Calculated properties

Task: estimate the RPBE result for the Ag5CuPd2(114) surface (I4mm).
Answer: RPBE adsorption energy of H -0.10 eV